First-principles data

## InGaZnO4 [P2/m], N on O's site, Ga and Zn ordered in rows, charge 0, spin 1/2, on the O site with 2 Ga and 2 Zn at a mean 2.03 Å, about Cs symmetry, nucleus: O with 1 Ga at 1.95 Å and 3 In at 2.20 to 2.22 Å, 2.83 Å from the atom with the most spin, mean of 2 alike
hybrid DFT (HSE06) results
net p spin on the atom (in its PAW sphere): 0.019 electrons

## free pair of neutral sulfur and bromine atoms, lowest electronic state found, positive if the Br end is positive
scalar-relativistic r2SCAN results
dipole moment (1.8 Å apart): 1.05 D
dipole moment (2 Å apart): 0.75 D

## orthorhombic IrF6
r2SCAN+rVV10//rev-vdW-DF2 results
remark: not checked against measurements; open d shells are described poorly without a U
formation energy: -1.6 eV/atom
experimental value: formation enthalpy -580 kJ/mol (orthorhombic)

## Al(iPr-amd)(C2H5)2* → Al(C2H5)2* + iPr-amd* on Al/Co-terminated CoAl(110), iPr-amd: N,N'-diisopropylacetamidinate
optB88-vdW//rev-vdW-DF2 results
remark: the same calculation in rev-vdW-DF2 missed its lab check
activation barrier from the adsorbed reactant: 0.05 eV
energy of the transition state relative to the gas-phase reactant: -1.41 eV

## Rh_3 supported on the 0.25 ML (2×2) phase of hcp-bound O on Ru(0001), lowest heaped or upright form
r2SCAN+rVV10 results
remark: the slab's magnetism may be an artefact
shortest Rh-Rh distance within the cluster: 2.44 Å
shortest distance to a surface Ru atom: 2.52 Å
net Bader charge on the cluster: 0.02 e
net Hirshfeld spin moment on the cluster: 1.7 μB
adhesion energy against the free cluster frozen in this shape (positive if bound): 6.05 eV

## gas-phase reaction PtCl2(CO)2 + HCOOH → Pt(HCOO)Cl(CO)2 + HCl
ωB97X-D3(BJ) results
reaction entropy at 298 K and 1 bar: -28.6 J/(mol K)
zero-point contribution to the reaction enthalpy: -10.3 kJ/mol

## adsorbed cyclo[CH(CH2CH3)CH2CH2CH2CH2] on the Ni-terminated δ-Ni2Si(100) surface (axes b < a < c)
r2SCAN+rVV10//rev-vdW-DF2 results
remark: the same calculation in rev-vdW-DF2 missed its lab check
adsorption energy (negative if bound): -1.04 eV
formation energy (against CH4(g) and H2(g)): 4.23 eV

## gas-phase dissociative ionization e⁻ + Nb(OMe)3 → Nb(OMe)2⁺ + OCH3 + 2 e⁻
ωB97M-V//ωB97X-D3(BJ) results
remark: not checked against measurements
thermochemical threshold energy at 0 K: 10.74 eV

## amorphous indium gallium zinc oxide with an atomic ratio of In:Ga:Zn = 4:1:1, O atom (neighbours In at 2.10 Å (which has 5 O), In at 2.12 Å (5 O), In at 2.12 Å (5 O), In at 2.52 Å (6 O); 2.74 Å from the defect) at an O vacancy (charge +2; the missing O was bonded to 3 In and 1 Zn; nearest metals In at 2.3 Å, In at 2.4 Å, In at 2.4 Å, Zn at 2.7 Å and Ga at 3.6 Å)
HSE06 ΔSCF on r2SCAN geometries results
remark: not checked against measurements; a learned potential made the glass; includes a lasting rearrangement of the glass; without the cell's charged background, about 0.2 eV higher per unit of positive charge
core-level O 1s binding-energy shift (relative to its element's mean in the defect-free film): 0.22 eV

## C2 adsorbed on Co(0001)
rev-vdW-DF2 results
net Bader charge on the adsorbate: -1.03 e
work function change on adsorption (one adsorbate per 0.85 nm²): 0.22 eV
highest harmonic wavenumber of the adsorbate: 1378 cm-1

## 5-layer stack of WS2 in AbA BcB CaC BcB CbC stacking, sites lettered from the bottom, anions in capitals
rev-vdW-DF2 results
remark: not checked against measurements
lattice constant (fixed at the lone layer's): 3.170 Å
interlayer binding energy (per interface): 22.63 meV/Å²
electrostatic potential step (vacuum above minus below): -61.1 mV
out-of-plane 2D polarization (positive upward): -0.541 pC/m

## H2O adsorbed on bare NiSi(010), in the setting Pnma, whose b is the shortest axis, coverage 0.89 per nm², intact
r2SCAN+rVV10 results
remark: the thin slab distorts; the surface is metastable, as it has a lower form
deformation energy of the surface: 0.05 eV
deformation energy of the adsorbate: 0.07 eV
interaction energy of the deformed adsorbate and surface: -0.93 eV
nonlocal dispersion term of the adsorption energy: -0.14 eV
zero-point energy change on adsorption: 0.06 eV
highest harmonic wavenumber of the adsorbate: 3671 cm-1

## 1T-ZrSe2 (monolayer, free-standing), defect: Bi adatom
dielectric-dependent range-separated hybrid r2SCAN results
remark: such values missed their lab check
transition level above valence band (+2/+1): 0.68 eV
transition level below conduction band (+2/+1): 1.14 eV
transition level relative to the vacuum level (+2/+1): -5.82 eV
transition level above valence band (+1/0): 1.14 eV
transition level below conduction band (+1/0): 0.68 eV
transition level relative to the vacuum level (+1/0): -5.36 eV

## gaseous EtCOMe, name: 2-butanone
ωB97M-V//ωB97X-D3(BJ) results
vertical ionization energy: 9.53 eV
adiabatic ionization energy: 9.38 eV

## pristine (111) face of Cu2O, ordered monolayer of the carboxylic acid C7H6O2 (R-COOH → RCOO* + H*, R = phenyl, H* on a surface anion), 3.23 molecules per nm², 1 per cell
rev-vdW-DF2 results
remark: this kind of calculation missed its lab check; such tilts were far too large; a non-stoichiometric surface may be more stable; protons moved, so the layer isn't quite the equation's product; includes a rearrangement of the surface
tilt of the tails from the surface normal: 27 degrees

## amorphous Si2N2O with 1.7 NH2, 3.4 OH and 3.4 NH per nm², Si3H8 adsorbed, 1.18 nm² cell
ωB97M-V//r2SCAN+rVV10 results
remark: not checked against measurements; one patch of a glass that a learned potential made; the slab has a lower form
molecular adsorption energy (negative if bound): -0.69 eV